We ran optPBE-vdW on NiCu2Co2 (P1) and found that its density of states within about 0.4 eV of the Fermi level is 1.051 states/eV per atom, its spin polarisation near the Fermi level is -63.22 % and its largest spin moment on one atom is 1.558 μB.
We ran r²SCAN on SnV3O8 (P2) (+0.75% biaxial strain in the (100) plane) and found that its density of states within about 0.4 eV of the Fermi level is 0.275 states/eV per atom, its spin polarisation near the Fermi level is 99.75 %, its largest spin moment on one atom is 1.182 μB, its energy relative to the unstrained cell is 1.040 meV/atom and its mean in-plane stress, positive in tension is 2.380 GPa.
When GaAlCu3NiHf2 (P3m1) (+2.25% biaxial strain in the (0001) plane, other dimensions held) is calculated with vdW-DF-cx, the density of states within about 0.4 eV of the Fermi level is 0.445 states/eV per atom.
When GaZn3Pt10Y2 (Amm2) is calculated with r²SCAN, the density of states within about 0.4 eV of the Fermi level is 0.350 states/eV per atom.